Formula; Space group; System; Theory; Remark; Electron affinity [eV]
(210) NaPrTe₂ surface; Fd3̄m; Pr₀.₅Te₀.₅ (out of NaPrTe₂) termination above NaPr₀.₅Te₁.₅ (out of NaPrTe₂) and NaPrTe₂, from the bulk band edges; r²SCAN+rVV10; 4f levels left out; 3.07
(001) lanarkite-type lead oxymolybdate surface; -; O termination above Mo, from the bulk band edges; r2SCAN; -; 4.24
LaCuTeSe; P21/c; (011) surface, ending in Cu over Te, from the bulk band edges; HSE06; -; 3.72
Dy4B4O11F2; C2/c; (100) surface, ending in O over B2O, from the bulk band edges; r2SCAN; 4f levels left out; 1.41
(102̄) InTa₃O₉ surface; P2₁/m; 2 O termination above 2 O and O, from the bulk band edges; HSE06; -; 4.11
(010) In₂V₂O₇ surface; Cm; In termination above 2 O, from the bulk band edges; r²SCAN+U; -; 4.73
(201̄) BiTeSe surface; C2/m; Se termination above Te, from the bulk band edges; r²SCAN+rVV10; -; 4.72
(101) LiSrN surface; P4₂/mmc; a half-occupied layer of Li termination above Sr, from the bulk band edges; r2SCAN; -; 1.32
(011̄2) SrNiF₆ surface; R3̄m; F termination above 2 F, from the bulk band edges; r²SCAN+U; -; 7.25
BeGeSb2; I-42d; (101) surface, ending in half a plane of Sb over Be, from the bulk band edges; r²SCAN+rVV10; -; 4.15
(001) CuAu-I ordered InGaAs₂ surface; P4̄m2; a half-occupied layer of Ga termination above As, from the bulk band edges; HSE06; -; 4.30
SrRuO4; I41/a; (112) surface, ending in O over O, from the bulk band edges; r2SCAN; -; 4.56